Computed values

- Ni5SbGe2S8 (space group P-42m), middle pair: DFT (LDA) (remark: doubtful: it includes the strain energy of another functional's geometry) interaction energy of the pair (negative for attraction) -0.091 eV